First-principles data

crystal; space group; system; method; remark; result
Zn diffusion along the (20-21)[1-210] symmetric tilt grain boundary in hcp Ru; -; -; DFT (r2SCAN); this method missed its lab check; solute segregation energy from the preferred site in bulk ruthenium (negative for binding) -0.75 eV
amorphous SiO2 with a free OH coverage of 1.4 per nm²; -; reaction Si(OiPr)4* + 4 H* (on O) → Si vacancy holding 4 H + Si(OiPr)4(g) at a top Si atom (originally bonded to 4 O), 1.45 nm² surface cell; r2SCAN+rVV10; "not checked against measurements; a state may be metastable; another Si also takes a fifth neighbour, which the equation doesn't show; one patch of a glass that a learned potential made; the site is in a strained three-membered ring; the surface is metastable, as it has a lower form"; desorption energy (E_des) of the etch product 1.27 eV
the aqueous cleavage of the W-O bond of WO2(OH)-OWO2OH (a cluster model of WO3) by OH⁻; -; 2 further explicit waters, etchant at 1 mol/L, hydrolysis; ωB97M-V/SMD//B3LYP-D4; "this method missed its lab check; includes the metal's uptake of water; the metal may hold too few waters; forms with a further bridge, which can be much lower, were left out"; complexation free energy at 25 °C (reactant complex minus separated reactants) -126.2 kJ mol⁻¹
Si(100)-2×1 with the dangling bond of every dimer atom saturated by one Cl; -; "etch step (*Ge)2(*GeCl)SiCl + Cl2(g) → (*Ge)(*GeCl)SiCl2 + *GeCl (Cl2 breaking the Si-Ge back bond; Ge in place of three of the site's Si neighbours), 1.18 nm² surface cell"; r2SCAN+rVV10; not checked against measurements; "binding energy of the reactant to the surface (negative if bound) -0.18 eV; ΔE (separated reactants → product) -1.39 eV"
O vacancy with 2 La in place of 2 Hf beside it near the interface of amorphous HfO2 on monolayer WS2; -; within non-crystalline HfO2, 1.1 Å from interface no. 1; HISS; "one site in one model; a metastable level in HSE06; a nearby site is lower; a lower state of another sort isn't counted; involves a charge at which the stack's own anions bond to each other; the same calculation in HSE06 missed its lab check"; defect level (+2/+1) above the valence band edge of monolayer WS2 0.85 eV
beta-Si3N4 (0001) (clean surface); -; "C atom (in C6H14NSi; bonded to 3 H and C; one of 2 alike) of reacted SiH3(NiPr2) (split into C6H14NSi (on N and Si), H (on Si) and 2 × H (on N)), at a coverage of 0.67/nm²"; PBEsol ΔSCF on r2SCAN+rVV10 geometries; "its lab check passed, but had no case like this; the surface is metastable, as it has a lower form; other products may be lower"; BE(C 1s) relative to E_vac of the surface prior to adsorption (single-line experimental calibration) 290.08 eV
amorphous HfO2 with 6.7 OH per nm², then modified (added HF: 0.8 per nm²); -; recoil ejection of F from the surface, momentum imparted along the outward normal to F lying 0.48 Å below the uppermost atom and held to the surface by 1 F-Hf bond, 1.19 nm² surface cell at 0 K; HSE06 on r2SCAN geometries; "not checked against measurements; a learned potential made the glass"; energy to remove a neutral F atom to infinity without relaxation 7.16 eV
3C-SiC(001)-2×1 with H on all other surface sites; -; "reaction SiH3* + H* → SiH2* + H2(g) (elimination from an adsorbed fragment; the group's H leaves with the other site's H) at the two atoms of one dimer (Si-SiH3 and Si-H), 1.52 nm² surface cell"; rev-vdW-DF2//r2SCAN+rVV10; "not checked against measurements; the path's product lies well above the lowest"; reverse barrier from the adsorbed products 0.17 eV
pristine Mo(110); -; "band of the symmetric Mo-N stretch of NH bonded to two Mo and N (mixed with the skeletal bend at NH bonded to two Mo and N; one mode per cell) at the reacting site after the step N2H4 → NHNH2* + H* (N2H4 dissociates at a bond to H), cell area 1.1 nm²"; rev-vdW-DF2; "such values missed their lab check in r2SCAN+rVV10; the product may have lower forms"; harm. freq. 495 1/cm
molybdenite (MoS2); #194; rhenium on the molybdenum site paired with fluorine on the sulfur site, 2H polytype, at the measured lattice, charge 0, atom: F with 2 Mo at 2.14 Å, part of the defect; PBEsol ΔSCF on r2SCAN geometries; such values missed their lab check, which had only other elements; F 1s binding energy minus that of fluorine substituting for sulfur in charge state -1 0.57 eV
elementary step Ru(C2H5)Cl(CO)3* + H* → RuCl(CO)3* + C2H6* on Al/Ru-terminated RuAl(110); -; -; harmonic transition-state theory on optB88-vdW//rev-vdW-DF2; the same calculation in rev-vdW-DF2 missed its lab check on barriers; log10 of the reverse reaction rate per site in s⁻¹ at unit coverages and 300 °C -3.3
zincblende GaP; #216; interstitial hydrogen atom paired with sulfur on the phosphorus site, defect charge 0, point group C3v; DFT (r2SCAN); -; "H-Ga bond distance at the defect in the 64-site cell with one k-point 1.619 angstrom; mean bond length d_S–Ga from the defect S to its 3 nearest Ga atoms (64-atom host supercell, 1×1×1 k-mesh) 2.369 angstrom; total spin magnetic moment 0 μB"
surface-hydroxylated alpha-Al2O3(0001) with bridged OH groups at an areal density of 15.3 nm⁻²; -; ordered monolayer of the aminosilane C15H36N2Si (O-H* + R-SiMe2(NMe2) → O-SiMe2R* + HNMe2, R = 11-aminoundecyl), Γ = 2.56 molecules nm⁻², 2/cell; rev-vdW-DF2; this kind of calculation missed its lab check; monolayer thickness (top atom of the uncoated surface to top atom of the molecules, excluding H) 10.4 angstrom
amorphous ternary oxide containing indium and gallium in a mole ratio of 1 to 2; -; "H atom (neighbours In at 1.84 Å (which has 4 O), In at 2.05 Å (5 O), Ga at 2.19 Å (3 O); nearest O at 2.64 and 2.72 Å) at an O vacancy holding one H (charge 0; as H on metal; the missing O was bonded to 2 In and 2 Ga; nearest metals Ga at 1.8 Å, In at 2.0 Å, In at 2.3 Å, Ga at 2.5 Å and Ga at 3.7 Å)"; LAK on r2SCAN geometries; "not checked against measurements; a learned potential made the glass; it may ionize in a larger cell; this form is never the stable one in HSE06"; "Fermi contact term of the ¹H hyperfine interaction 66.1 MHz; principal hyperfine parameter Aii of ¹H (smallest in magnitude) 57.6 MHz; ¹H hyperfine coupling tensor principal component (intermediate in magnitude) 58.9 MHz; principal hyperfine parameter Aii of ¹H (largest in magnitude) 81.6 MHz"
Al(CH3CH(CH2)CH3)2(CH2CHCH2)* → Al(CH3CH(CH2)CH3)2* + CH2CHCH2* over Al-terminated Ni2Al3(10-11); -; -; harmonic transition-state theory on rev-vdW-DF2; this method missed its lab check on barriers; "log10 kf(200 °C) in s⁻¹ 12.2; log10 kf(300 °C) in s⁻¹ 12.3; log10 kf(400 °C) in s⁻¹ 12.4; log10 of the reverse reaction rate per site in s⁻¹ at unit coverages and 300 °C 7.3; log10 of the reactive sticking coefficient at 300 °C 0.0"
freestanding ZrO2 membrane with (101) faces and 6 cation layers, derived from the tetragonal P42/nmc polymorph; -; indexed on a 3.6 × 3.6 × 5.2 Å cell, with 2 H2O taken up on each face, doped with 1 Si for Zr per 45 Å² cell, dopants in the outermost cation layer; r2SCAN+rVV10; "not checked against measurements; sensitive to the arrangement of H"; change in vacuum-level offset upon doping (face nearer the dopants minus far face) 0.09 eV
HF2⁻ attack on the Si-B bond of the SiF3-BH3⁻ cluster, a model of B-doped Si, in water; -; 3 additional explicit water molecules, 1 M etchant, associative mechanism; LC-ωPBE-D3(BJ)/SMD//B3LYP-D4; "this method missed its lab check; continuum solvation is poor at so high a charge"; "ΔG‡(25 °C, largest rise from reactants or any earlier minimum) 109.3 kJ mol⁻¹; log10 of the Eyring rate constant per bond (s⁻¹) at 25 °C and 1 M etchant -6.4"
interstitial H near the interface of amorphous Al2O3 on ZnO(11-20); -; amorphous Al2O3 layer, 2.7 Å away from interface 1, bonded to 1 oxygen when the charge is +1 and to 2 aluminum when it is -1; TASK; "one site in one model; a metastable level in HSE06; not converged with the cell's size; the same calculation in HSE06 missed its lab check"; thermodynamic charge transition level ε(0/-1) referenced to the ZnO valence band maximum 0.27 eV
β-Ga2O3; -; indium on the gallium site paired with beryllium on the gallium site, charge 0, spin 1/2, on the Ga site with 4 O at a mean 1.84 Å and the Ga site with 6 O at a mean 2.00 Å, about C1 symmetry, nucleus: Ga with 6 O at 1.91 to 2.10 Å, 2.1 Å from the atom with the most spin; hybrid DFT (HSE06); the isotropic part lacks core polarization; "Fermi contact term for ⁶⁹Ga -43.6 MHz; dipolar hyperfine coupling T(⁶⁹Ga) (A∥ = A_iso + 2T) -0.53 MHz"
TiSi2; #63; C49 phase (a < c < b setting), shear on the (001) plane in the [100] direction, remaining stress components relaxed to zero; DFT (PBEsol); "the same calculation in r2SCAN missed its lab check; in r2SCAN an instability sets in before the peak"; ideal shear strength τ_max (first peak of true stress vs. strain) 18.9 GPa
the product complex of the gas-phase abstraction Si(CH3)3(N(CH3)2) + O → Si(CH3)3(N(CH2)(CH3)) + OH; -; triplet; ωB97X-D3(BJ); -; "C-H bond length (bond that breaks during the reaction) 1.99 angstrom; C–H Mayer BO (bond cleaved in the reaction) 0.18; r(O–H) for the bond made in the reaction 1.00 angstrom; MBO(O–H) for the bond formed during the reaction 0.90"
monoclinic P21/c HfO2 co-doped with Ba (3.12%) and Ta (6.25%) on the cation sublattice; -; zero stress, one Hf29Ta2BaO64 special quasirandom structure (SQS); DFT-LDA; not checked against measurements; total energy difference with respect to the polar Pca2_1 polymorph -40.8 meV per formula unit
amorphous ternary oxide containing indium and gallium in a mole ratio of 1 to 5; -; O atom (bonded to 3 Ga at 1.82 to 2.05 Å), non-defective cell, melt-quench realization 3; DFT (r2SCAN); "such values missed their lab check; a learned potential made the glass"; "¹⁷O quadrupolar coupling constant C_Q 4.99 MHz; EFG tensor asymmetry 0.65"
F interstitial in 5:1:6 (In:Ga:Zn) amorphous In-Ga-Zn oxide; -; site where it relaxes to a fluoride ion in charge state -1, F coordinated to two Zn atoms at 1.95 and 1.97 Å, EF at the CBM, relative to ½F2; HSE06 (relaxed in HSE06); "a learned potential made the glass; not checked against measurements; one site in one model; includes a lasting rearrangement of the glass"; ΔEf (charge -1) -2.86 eV